{"compound": "V_O+2F near the interface of a-HfO2 on a-SiO2 (model 2)", "system": "distance from interface 1 into the amorphous HfO2: 0.3 Å", "method": "HSE06", "remark": "one site in one model; shallow levels aren't counted", "charge state stable throughout the band gap of amorphous HfO2 [e]": 0.00}